First-principles data

1. monoclinic W3MoSe4Te4 (Pm, no. 6), substitutional Br impurity at the Te site (site 3 of 4), 12.5% Br: r2SCAN+rVV10 density of states within about 0.4 eV of the Fermi level 0.257 states/eV per atom
2. rhombohedral LuLaO2 (R-3m, no. 166), (11-20) face, 8.4 Å film: r2SCAN+D4 work function 3.0 eV
3. cubic Co3CdN (Pm-3m, no. 221), substitutional O impurity at the N site, 25% O: PBEsol+DMFT largest lasting moment of a d shell in the paramagnet 0.857 μB, largest instantaneous moment of a d shell 1.552 μB
4. TbPd2Sn, (110)-cut slab, about 10 Å thick: DFT-PBEsol lattice constant a 4.735 Å, lattice constant b 6.697 Å, mean distance to the nearest neighbour 2.786 Å, height between the outermost atoms 7.762 Å
5. trigonal TiSnPt2S8 (P3m1, no. 156), neutral Pt vacancy (site 2 of 2), 36-atom cell: optB88-vdW net spin moment of the cell 1.998 μB, largest spin moment on one atom 0.488 μB
6. Hf2PtSe4Te2, neutral Te on the Se site (site 2 of 4) in a sheet, 27-atom cell: DFT-PBEsol electron affinity 4.5 eV
7. monoclinic Hf5C4N (C2/m, no. 12), (100) face, 9.4 Å film: DFT-HSE06 (remark: doubtful: it includes the strain energy of another functional's geometry) surface energy 4.4 J/m2
8. tetragonal CuTi4InSe8 (I-4m2, no. 119), neutral Se vacancy (next to 1 In and 3 Ti), 28-atom cell: r2SCAN+rVV10 density of states within about 0.4 eV of the Fermi level 0.333 states/eV per atom, spin polarisation near the Fermi level 80.37 %, net spin moment of the cell 7.863 μB, largest spin moment on one atom 0.877 μB
9. tetragonal CaPtZnAl2 (I4mm, no. 107), substitutional Au impurity at the Zn site, 1 in 9: r2SCAN+SOC (remark: doubtful: it includes the strain energy of another functional's geometry) substitution energy -1.0 eV
10. Na4AgCl5 (C2/m), Te substituting for Cl (site 2 of 3), 1 in 15: SevenNet-0+D3(BJ) (machine-learned potential) substitution energy 3.7 eV
11. Hf2TaS2Se4 (P3m1), neutral S vacancy (next to 3 Ta), 36-atom cell: r2SCAN+D3(BJ) mean outward shift of the defect site's first shell of neighbours 0.432 Å, largest shift of a host atom 0.471 Å
12. monoclinic Hf2CuGe (P21/m, no. 11): DFT-r2SCAN density of states within about 0.2 eV of the Fermi level 0.700 states/eV per atom, shear modulus (Hill average) 75.11 GPa, Young's modulus (Hill average) 192.5 GPa, Poisson's ratio (Hill average) 0.281, longitudinal speed of sound in a polycrystal 4.611 km/s, transverse speed of sound in a polycrystal 2.544 km/s
13. wakefieldite (YVO4), substitutional Ru impurity at the vanadium site, 1 in 6: DFT-r2SCAN net spin moment of the cell 1.001 μB, largest spin moment on one atom 0.685 μB
14. triclinic SbGaTe3 (P-1, no. 2), neutral Ga on the Te site (site 3 of 3), 30-atom cell: r2SCAN+D3(BJ) mean outward shift of the defect site's first shell of neighbours -0.364 Å, largest shift of a host atom 1.020 Å
15. Al6As5Sb (C222), neutral As-on-Al antisite (next to 3 As and 1 Sb), 24-atom cell, from the pure elements: DFT-r2SCAN defect formation energy 2.4 eV
16. MgSnP2O8 (C2/m), Ge substituting for P, 1 in 6: DFT-HSE06 lattice constant a 8.013 Å, lattice constant b 5.301 Å, lattice constant c 6.556 Å, mean distance from the doped site to its 4 nearest neighbours 1.742 Å, change in volume per atom 0.598 %
17. monoclinic Rb2YScSe4 (P2/m, no. 10), substitutional Zr impurity at the Sc site, 1 in 4: DFT-r2SCAN lattice constant a 7.147 Å, lattice constant b 4.127 Å, lattice constant c 8.270 Å, mean distance from the doped site to its 6 nearest neighbours 2.794 Å, change in volume per atom 0.068 %
18. 2H-CuAlO2 (P63/mmc, no. 194), substitutional Rh impurity at the Cu site, 5.56% Rh: PBEsol+DMFT largest lasting moment of a d shell in the paramagnet 1.318 μB, largest instantaneous moment of a d shell 1.557 μB
19. tetragonal La2Pd4GaAs3 (P-4m2, no. 115), neutral B interstitial defect, 30-atom cell, from the pure elements: DFT-PBEsol defect formation energy 2.3 eV
20. tetragonal ordered Mg0.75Zn0.25La (P4/mmm, no. 123), neutral La vacancy (14-fold site), 32-atom cell: DFT (LDA) density of states within about 0.4 eV of the Fermi level 1.039 states/eV per atom
21. tetragonal Y4NbN5 (I4, no. 79): DFT-PBEsol energy of formation -1.7 eV/atom
22. orthorhombic NaNpCO5 (Pmn21, no. 31), neutral O vacancy (site 3 of 4), 32-atom cell: DFT-PBEsol (remark: doubtful) largest spin moment on one atom 2.458 μB
23. RbK5P2 (P3m1), (11-20) surface, 14.1 Å film: DFT-r2SCAN calculated band gap 0.2 eV
24. orthorhombic BaHfS3 (Cmmm, no. 65), substitutional Se impurity at the S site (6-fold site), 1 in 18: DFT-r2SCAN substitution energy 0.5 eV